First-principles data

DFT (PBEsol) predicts that Cd4Se2STe [Cm] (remark: doubtful: the gap is so narrow that the bands may be inverted) has an electron band mass of 0.05 m_e.
GLLB-SC predicts that SrMg5Se6 [C2/m] (remark: doubtful) has an electron band mass of 0.20 m_e.
EV93 predicts that Bi2S2Se [Immm, #71] (remark: doubtful) has an electron band mass of 0.21 m_e.
rev-vdW-DF2 predicts that In2Ga4Te5Se [Cm, #8] has an electron band mass of 0.12 m_e.
PBEsol+D3 predicts that a sheet of BiSbTe2Se has an electron band mass of 0.10 m_e.
DFT (PBEsol) gives Mg2CdZnO4 [Cmmm, #65] an electron band mass of 0.21 m_e.
DFT-LDA predicts that Al6As5N [P31m] has an electron band mass of 0.13 m_e.
SCAN+rVV10 gives Mg6S5Se [C2/m, #12] (remark: doubtful) an electron band mass of 0.34 m_e.
MVS predicts that NaLiZnTe2 [P3m1] has an electron band mass of 0.20 m_e.
rev-vdW-DF2 gives an atomically thin sheet of HfPt2S2Se4 [C2/m, #12] (1L) an electron band mass of 0.65 m_e.
DFT (PBEsol) predicts that Na3Ag2AuC6 [C2/m, #12] has an electron band mass of 0.31 m_e.
DFT (PBEsol) gives Ga2GeS [I-42d] an electron band mass of 0.05 m_e.
LAK gives Y7ScO12 [Pm] an electron band mass of 0.81 m_e.
HSEsol predicts that Na2ZrCl6 [R-3] (remark: doubtful) has an electron band mass of 3.21 m_e.
r2SCAN meta-GGA predicts that Ca4Zn4AsP3H4 [Cm] (remark: doubtful) has an electron band mass of 0.41 m_e.
DFT-LDA predicts that ScSbSe2S [Pm] has an electron band mass of 0.89 m_e.
DFT (PBEsol) predicts that Mg8Ta3NbO18 [P3, #143] has an electron band mass of 1.56 m_e.
HSE12 predicts that an atomically thin sheet of AsSeCl [C2/m, #12] (3L) has an electron band mass of 0.45 m_e.
r2SCAN meta-GGA predicts that AgCuAl2Te4 [I-42m] has an electron band mass of 0.14 m_e.
HSE06+D3 predicts that PbTiO3 [P21/m, #11] has an electron band mass of 0.73 m_e.
HSEsol predicts that Rb2Au2SeTe [Amm2] has an electron band mass of 0.49 m_e.
DFT (PBEsol) gives RbKNaReO4 [I-4, #82] (remark: doubtful) an electron band mass of 1.64 m_e.
GFN1-xTB (tight binding) predicts that Zr2TiPtS8 [P2/m, #10] (remark: doubtful: the gap is so narrow that the bands may be inverted) has an electron band mass of 3.58 m_e.
N12 gives an atomically thin sheet of PbCdBr2I2 [C2/m, #12] (3L) an electron band mass of 0.38 m_e.
LDA (VWN) predicts that a sheet of SiSe2 [P-4m2] (2 layers) has an electron band mass of 0.22 m_e.
r2SCAN meta-GGA predicts that In3Al2P4As [C2] has an electron band mass of 0.13 m_e.
WC predicts that Pb2CdSeTe2 [P3m1, #156] (remark: doubtful: the gap is so narrow that the bands may be inverted) has an electron band mass of 0.19 m_e.
revTPSS gives TlHfS2Cl [P21/m, #11] (remark: doubtful) an electron band mass of 0.84 m_e.
r2SCAN meta-GGA predicts that GaAl3SbPAs2 [Amm2] has an electron band mass of 0.27 m_e.
HSE06+D3 gives an atomically thin sheet of ScSeCl [Pmmn, #59] (2L) an electron band mass of 1.90 m_e.
DFT (PBEsol) gives MgZn2Hg2S3Se2 [C2, #5] an electron band mass of 0.09 m_e.
mBJ gives Li10CuAgO8 [C2/m] an electron band mass of 1.39 m_e.